Computed values

With r²SCAN, we obtain for an O atom (bonded to 1 In, 1 Ga and 1 Zn; 3.68 Å from the defect) at an O vacancy (charge 0; the missing O was bonded to 1 In, 1 Ga and 1 Zn; nearest metals In at 1.7 Å, Zn at 2.0 Å, Ga at 2.1 Å, Zn at 2.8 Å and Ga at 3.1 Å) in melt-quenched amorphous InGaZnO4 (quench rate 3 K/ps) (remark: such values missed their lab check; a learned potential made the glass; it may ionize in a larger cell) a ¹⁷O NMR quadrupolar coupling parameter C_Q of 3.26 MHz and a ηQ of 0.58.